DFT results

formula, space group, theory, net moment [μB per atom]
RbMg(CO3)F, "P-62m, hexagonal", r2SCAN, 0.00